{"compound": "Yb4Ir7Sb6", "space_group": "Im-3m", "method": "PBE", "density [g/cm^3]": 13.61, "decomposition energy (negative if stable) [meV atom⁻¹]": 11, "cohesive energy Ec [eV atom⁻¹]": 4.95, "total DOS at the Fermi energy [per eV per atom]": 1.24}
{"compound": "tetragonal Heusler Rh2MnSb", "method": "r²SCAN+rVV10", "density [g/cm^3]": 10.50, "decomposition energy (negative if stable) [meV atom⁻¹]": 23, "cohesive energy Ec [eV atom⁻¹]": 4.99, "total DOS at the Fermi energy [per eV per atom]": 0.32}
{"compound": "CuZnVSe4", "space_group": "I-4", "method": "r²SCAN+rVV10", "density [g/cm^3]": 5.20, "cohesive energy Ec [eV atom⁻¹]": 3.61, "total DOS at the Fermi energy [per eV per atom]": 0.117}
{"compound": "LiMg2InS4", "space_group": "I-4, No. 82", "method": "r²SCAN+rVV10", "density [g/cm^3]": 2.76, "cohesive energy Ec [eV atom⁻¹]": 3.91}
{"compound": "actinium fluoride", "space_group": "P63/m, No. 176", "method": "r²SCAN+rVV10", "density [g/cm^3]": 6.49, "decomposition energy (negative if stable) [meV atom⁻¹]": 94, "cohesive energy Ec [eV atom⁻¹]": 6.16, "experimental value": "AcF3 (P-3c1): density 7.88 g/cm³ (printed as specific gravity)"}
{"compound": "K2NaFe3Se4", "space_group": "C2, No. 5", "method": "r²SCAN", "density [g/cm^3]": 4.06, "cohesive energy Ec [eV atom⁻¹]": 3.47}
{"compound": "Li5BrCl4", "space_group": "Cmc21, No. 36", "method": "PBE", "density [g/cm^3]": 1.95, "decomposition energy (negative if stable) [meV atom⁻¹]": 2, "cohesive energy Ec [eV atom⁻¹]": 3.33}
{"compound": "RbAg2F7", "space_group": "C2/c", "method": "r²SCAN", "density [g/cm^3]": 4.37, "decomposition energy (negative if stable) [meV atom⁻¹]": -8, "cohesive energy Ec [eV atom⁻¹]": 2.88}
{"compound": "potassium hexafluorobismuthate", "space_group": "P-31c, No. 163", "method": "LDA", "density [g/cm^3]": 4.45}
{"compound": "NaSnAs", "space_group": "P63mc, No. 186", "method": "PBE", "density [g/cm^3]": 4.24, "cohesive energy Ec [eV atom⁻¹]": 2.74}
{"compound": "K2OsAs2", "space_group": "Ibam, No. 72", "method": "r²SCAN", "density [g/cm^3]": 4.76, "cohesive energy Ec [eV atom⁻¹]": 3.46, "total DOS at the Fermi energy [per eV per atom]": 0.517}
{"compound": "N2S3O2·H2O", "space_group": "Cm", "method": "r²SCAN+D4", "density [g/cm^3]": 2.05, "decomposition energy (negative if stable) [meV atom⁻¹]": 290}
{"compound": "Cs2Fe(SO4)F2", "space_group": "P21, No. 4", "method": "r²SCAN+U", "density [g/cm^3]": 3.85, "decomposition energy (negative if stable) [meV atom⁻¹]": 33}
{"compound": "Cs2KLuCl6", "space_group": "Fm-3m, No. 225", "method": "r²SCAN+rVV10", "density [g/cm^3]": 3.49, "cohesive energy Ec [eV atom⁻¹]": 4.02}
{"compound": "Zn8(ClO4)(NO3)15", "space_group": "R3, No. 146", "method": "r²SCAN+rVV10", "density [g/cm^3]": 3.01, "decomposition energy (negative if stable) [meV atom⁻¹]": 34, "cohesive energy Ec [eV atom⁻¹]": 3.69}
{"compound": "beryllium ferrite", "space_group": "Pnma, No. 62", "method": "r²SCAN", "density [g/cm^3]": 4.69, "decomposition energy (negative if stable) [meV atom⁻¹]": 52, "cohesive energy Ec [eV atom⁻¹]": 5.50}